Calculations on the point defect Vac_Mn^× (site 1 of 2) in MgMn2SnO6 (magnesium manganese tin oxide) in R3 (supercell of 40 atoms) with r²SCAN yield a net spin moment of the cell of 25 μB and a largest spin moment on one atom of 3.946 μB. Calculations on the point defect Cl_O (site 2 of 3) in As2BaHfO8 in C2/m (1 out of 24) with OFR2 yield a net spin moment of the cell of 1 μB and a largest spin moment on one atom of 0.238 μB. With r²SCAN, we obtain for the point defect Cr_Pb in alpha-plumbous oxide in P4/nmm (1 out of 16) a net spin moment of the cell of 4 μB. Calculations on the point defect Bi_Pb (site 1 of 2) in SrCaPb2Te4 (strontium calcium lead telluride) in P2/m (1 out of 8) with vdW-DF yield a net spin moment of the cell of 1 μB and a largest spin moment on one atom of 0.584 μB. With r2SCAN+rVV10, we obtain for the point defect Ru_Ga in ordered In0.75Ga0.25P in Pm (1 out of 4) a net spin moment of the cell of 0.926 μB and a largest spin moment on one atom of 0.385 μB. With optB88-vdW, we obtain for the point defect Cr_Zn in wurtzite zinc monosulfide (25% Cr substitution) a net spin moment of the cell of 4 μB and a largest spin moment on one atom of 3.836 μB. Calculations on Al15Ga6P19Si2 in P1 (distant dopant pair) with HSE06 (remark: doubtful) yield a net spin moment of the cell of 0.500 μB and a largest spin moment on one atom of 0.089 μB. Calculations on Ag substituting for Zr in ZrO2 in P42/nmc (12.5% Ag) with r²SCAN yield a net spin moment of the cell of 0.999 μB and a largest spin moment on one atom of 0.282 μB. With AM05, we obtain for the point defect C_N (next to 2 Sc and 4 Y) in Y3Sc2InN6 (yttrium scandium indium nitride) in P2/m (1 out of 12) (remark: doubtful) a net spin moment of the cell of 0.109 μB and a largest spin moment on one atom of 0.040 μB. With LDA, we obtain for the point defect P_Se (site 3 of 8) in ordered Hg0.125Zn0.875Se in Pm (1 out of 16) (remark: doubtful) a net spin moment of the cell of 0.405 μB and a largest spin moment on one atom of 0.123 μB. Calculations on Pt substituting for Zn in orthorhombic ZnSiN2 in Pna21 (1 in 8) with r²SCAN yield a net spin moment of the cell of 2 μB and a largest spin moment on one atom of 0.942 μB. With AM05, we obtain for the point defect Vac_As^× in As2GeRb2 in Ibam (supercell of 30 atoms) a net spin moment of the cell of 1.001 μB and a largest spin moment on one atom of 0.149 μB. Calculations on a neutral Al vacancy (site 4 of 4) in GaAl4B3N8 in Cm (32-atom cell) with SOGGA11 (remark: doubtful: the moment doesn't fit the electron count, so bands are partly filled on this k-mesh) yield a net spin moment of the cell of 2.049 μB and a largest spin moment on one atom of 0.559 μB. Calculations on a neutral Cl vacancy in Cs2MoCl4I2 in I4/mmm (36-atom cell) with BEEF-vdW yield a net spin moment of the cell of 8.998 μB and a largest spin moment on one atom of 2.064 μB. Calculations on vanadium incorporated on the tellurium sublattice in a sheet of Se6TeTi2 (1 out of 5) with r2SCAN+D3(BJ) yield a net spin moment of the cell of 1 μB and a largest spin moment on one atom of 1.414 μB. Calculations on the point defect S_Se in nickel(II) selenate in Cmcm (1 out of 6) with r²SCAN yield a net spin moment of the cell of 12 μB and a largest spin moment on one atom of 1.713 μB. With AK13, we obtain for W substituting for Mn (next to 4 Co and 4 Mn) in Mn2CoAl in F-43m (1 in 16) (remark: doubtful) a net spin moment of the cell of 63 μB and a largest spin moment on one atom of 3.808 μB. With LAK, we obtain for the point defect Cd_Tl in Tl2ZrF6 (thallium zirconium fluoride) in P-3m1 (1 out of 6) a net spin moment of the cell of 1 μB and a largest spin moment on one atom of 0.378 μB. With AM05, we obtain for the point defect Vac_As^× (3-fold site) in Ba3Au2Zn2As4 (barium gold zinc arsenide) in P-3m1 (supercell of 33 atoms) (remark: doubtful) a net spin moment of the cell of 0.329 μB and a largest spin moment on one atom of 0.053 μB. Calculations on the point defect Na_Sr in layered perovskite distrontium titanate (1 out of 10) with PBEsol (remark: doubtful: the moment doesn't fit the electron count, so bands are partly filled on this k-mesh) yield a net spin moment of the cell of 0.703 μB and a largest spin moment on one atom of 0.065 μB. With r²SCAN, we obtain for Mg substituting for Ge in chalcopyrite CdGeAs2 in I-42d (10% Mg) (remark: doubtful: the moment doesn't fit the electron count, so bands are partly filled on this k-mesh) a net spin moment of the cell of 0.694 μB and a largest spin moment on one atom of 0.048 μB. Calculations on the point defect La_Ba (10-fold site) in barium trisulfide in P21212 (1 out of 8) with optPBE-vdW (remark: doubtful) yield a net spin moment of the cell of 0.969 μB. With rVV10, we obtain for the point defect Co_Pt in 1T-platinum disulphide (16.7% Co substitution) (remark: doubtful) a net spin moment of the cell of 0.141 μB and a largest spin moment on one atom of 0.037 μB. With HSE06, we obtain for the point defect Vac_Co^× in monoclinic strontium cobalt tungstate (supercell of 40 atoms) (remark: doubtful: the result may owe much to the strain of another method's geometry) a net spin moment of the cell of 7 μB and a largest spin moment on one atom of 2.987 μB. With r2SCAN+rVV10, we obtain for the point defect Vac_Pt^× in SrCaPt intermetallic in F-43m (supercell of 48 atoms) (remark: doubtful: the moment doesn't fit the electron count, so bands are partly filled on this k-mesh) a net spin moment of the cell of 1.25 μB and a largest spin moment on one atom of 0.034 μB. Calculations on the point defect C_N (site 2 of 6) in ScGa5N6 (scandium gallium nitride) in P3m1 (1 out of 18) with PBEsol yield a net spin moment of the cell of 1 μB and a largest spin moment on one atom of 0.328 μB. Calculations on the point defect Vac_Lu^× in LuScZrO5 (lutetium scandium zirconium oxide) in Cmc21 (supercell of 32 atoms) with BEEF-vdW yield a net spin moment of the cell of 3 μB and a largest spin moment on one atom of 0.596 μB. Calculations on the point defect Pb_Al in LiCd2AlSe4 (lithium cadmium aluminum selenide) in I-4 (1 out of 5) with mTASK yield a net spin moment of the cell of 0.981 μB and a largest spin moment on one atom of 0.148 μB. Calculations on the point defect Ne_i^× in CaInVF6 (calcium indium vanadium fluoride) in P312 (supercell of 27 atoms) with r²SCAN yield a net spin moment of the cell of 6 μB and a largest spin moment on one atom of 1.628 μB. Calculations on Hf substituting for Gd in GdNiSb in F-43m (1 in 8) with PBEsol (remark: doubtful: the k-mesh, or the interpolation on it, may be too coarse) yield a net spin moment of the cell of 48.89 μB. With AM05, we obtain for the point defect N_S in CdNa2STe in P3m1 (25% N substitution) a net spin moment of the cell of 1 μB and a largest spin moment on one atom of 0.580 μB. With LAK, we obtain for Mg substituting for Li in LiO in P42/mnm (1 in 16) a net spin moment of the cell of 1 μB and a largest spin moment on one atom of 0.439 μB.